DFT results

Compound, Space group, Case, Method, V/N [Å³/atom]
TeP₂O₆F₂, #147, +2% equibiaxial strain in (0001), optPBE-vdW, 15
Sc₂InAuSe₄, #10, -, PET-MAD-S 1.6 (machine-learned potential), 24
AlScGe₂O₇, #5, -, GGA-PBEsol, 11
Nb₂Ti₃V₄, #164, -, r²SCAN+SOC, 16
La₃Cu₂Ge₄, #12, -, GGA-PBEsol, 22
Cs6RbKAu4P4, Cm, -, PET-OMAD-S (machine-learned potential), 32
C₆H₈P₂, #14, -, rVV10, 10
Pb₂Zn₂S₃Se, #160, -, GGA-PBEsol, 21